A neutral Cu vacancy (14-fold site) in Cu3ZnAl2 (Imma) (24-atom cell) was studied in HSE03, where its density of states N(E) averaged over approximately E_F ± 0.4 eV equals 0.160 states/eV per atom.
Within HSE06 hybrid DFT, MgCuIn4 (I4/mcm, No. 140) is found to have a density of states N(E) averaged over approximately E_F ± 0.4 eV of 0.260 states/eV per atom.
Pd4In3 (R-3, No. 148) was studied in r²SCAN+SOC, where its density of states N(E) averaged over approximately E_F ± 0.4 eV equals 0.354 states/eV per atom.
Within r2SCAN meta-GGA, Sb substituting for Nb in Ta4NbCN4 (P3m1) (1 in 4) is found to have a density of states N(E) averaged over approximately E_F ± 0.4 eV of 0.301 states/eV per atom.
UGeTe (I4/mmm, No. 139) was studied in mBEEF, where its density of states N(E) averaged over approximately E_F ± 0.4 eV equals 1.941 states/eV per atom, its degree of spin polarisation around E_F equals 84.01 % and its maximum local spin moment equals 2.048 μB. In the lab, it shows an ordered moment of 1.5 μB (UGeTe type, for U).
Ta12IrRh3 (Fm-3, No. 202) was studied in OFR2, where its density of states N(E) averaged over approximately E_F ± 0.4 eV equals 0.618 states/eV per atom.
Within r²SCAN+SOC, a neutral Ti-on-Ru antisite (TiRu) in Ti3Ru2Cu (P4/mmm, No. 123) (cell size N_atoms = 24) is found to have a density of states N(E) averaged over approximately E_F ± 0.4 eV of 0.859 states/eV per atom.
CaAuCuGe2 (I-4m2) was studied in AM05, where its density of states N(E) averaged over approximately E_F ± 0.4 eV equals 0.316 states/eV per atom.
Bi-site Sb (SbBi) in Ga2SnBi2 (I4/mmm, No. 139) (substituted fraction x = 1/10) was studied in HSE06 hybrid DFT, where its density of states N(E) averaged over approximately E_F ± 0.4 eV equals 0.465 states/eV per atom.
Within r2SCAN meta-GGA, the neutral Ge vacancy (VGe) (5-fold site) in La2Rh4Ge3Si (P-4m2, No. 115) (cell size N_atoms = 30) is found to have a density of states N(E) averaged over approximately E_F ± 0.4 eV of 0.519 states/eV per atom.
Ag-site Pt (PtAg) (14-fold site) in Sc4ZrAg3 (P4/mmm, No. 123) (substituted fraction x = 1/12) was studied in HSE06 hybrid DFT, where its density of states N(E) averaged over approximately E_F ± 0.4 eV equals 0.754 states/eV per atom.
Within r2SCAN meta-GGA, PdCoGe (P4/nmm, No. 129) is found to have a density of states N(E) averaged over approximately E_F ± 0.4 eV of 0.605 states/eV per atom, a degree of spin polarisation around E_F of -70.19 % and a maximum local spin moment of 1.038 μB.
Within HSE06 hybrid DFT, a neutral Zn-on-Ag antisite (ZnAg) (site 3 of 5) in Ag12Zn3Ga (P4/mmm, No. 123) (cell size N_atoms = 32) is found to have a density of states N(E) averaged over approximately E_F ± 0.4 eV of 0.259 states/eV per atom.
CaAuAl (P4/nmm, No. 129) was studied in v2-sregTM, where its density of states N(E) averaged over approximately E_F ± 0.4 eV equals 0.455 states/eV per atom.
A neutral Mo-on-Se antisite (MoSe) (site 2 of 7) in TiMo3Se7Te (P1, No. 1) (cell size N_atoms = 24) was studied in r2SCAN meta-GGA, where its density of states N(E) averaged over approximately E_F ± 0.4 eV equals 0.271 states/eV per atom.
Within HSE06 hybrid DFT, CaAu6Zn6 (C2/m, No. 12) is found to have a density of states N(E) averaged over approximately E_F ± 0.4 eV of 0.246 states/eV per atom.